Calculated properties

Q: What does r2SCAN+rVV10 give for polar orthorhombic (Pca2_1) ZrO$_{2}$, Mo on 12.5% of cation sites, compensating cation vacancies on 6.25% of cation sites (fully relaxed at zero stress, one Zr$_{26}$Mo$_{4}$O$_{64}$ special quasirandom structure, uniform switching path that exchanges the polar and spacer layers) (remark: not checked against measurements; the band's highest image may be no saddle)?
A: The energy barrier for polarization reversal is 43.2 meV per formula unit.

Task: estimate the DFT-PBEsol result for wurtzite AlN containing 4.17 at.% boron relative to total cations (stress-free, single Al$_{46}$B$_{2}$N$_{48}$ special quasirandom structure, lowest-barrier path found without constraints for polarization reversal in 48 formula units) (remark: not checked against measurements).
Answer: energy barrier for polarization reversal 84.5 meV per formula unit

Q: What does DFT-PBEsol give for the polar Pca2₁ phase of HfO$_{2}$ with 6.25 cat.% Ce ((001)-oriented film at 0% biaxial strain, single Hf$_{30}$Ce$_{2}$O$_{64}$ special quasirandom structure, lowest unconstrained polarization-switching path found for 32 formula units) (remark: not checked against measurements)?
A: The energy barrier for polarization reversal is 35.4 meV per formula unit.

Q: What does r2SCAN+rVV10 give for the polar Pca2₁ phase of HfO$_{2}$ with 12.5 cat.% Sn (stress-free, one Hf$_{28}$Sn$_{4}$O$_{64}$ SQS, homogeneous ferroelectric reversal, oxygen shifting across the cation planes via the Pbcm phase) (remark: not checked against measurements)?
A: The energy barrier for polarization reversal is 164.6 meV per formula unit, the reaction energy of polarization switching, E$_{final}$ − E$_{initial}$, without dopant rearrangement is 0.2 meV per formula unit and the ferroelectric polarization P$_{s}$ along c, half of the total reversal 2P_s is 71.1 μC/cm².